Ni3Cu3Sn2 in R-3m by DFT-r2SCAN -> calculated band gap 0.00 eV